Al-site Ti at the [1-10] symmetric tilt Σ3 (112) grain boundary in CsCl-type IrAl, replacing the most tightly squeezed aluminum atom, one solute atom for every 0.88 nm² | r²SCAN (remark: not checked against measurements) | segregation energy from a substitutional site in bulk IrAl (negative if bound): -0.18 eV